First-principles data

Calculations on S substituting for Al at the Σ5 (310)[001] symmetric tilt grain boundary in θ-CuAl2 (substituting for Al 1.3 Å from the boundary plane, one solute atom per 0.91 nm²) with r2SCAN meta-GGA (remark: not checked against measurements; the solute relaxes over 1 Å off that site) yield a segregation energy E_seg (zero: solute substituting in bulk CuAl2, negative: bound) of -0.06 eV.